With rVV10, we obtain for Sn$_{4}$AtI$_{7}$ in #8 a volume of 41.7 Å³ per atom.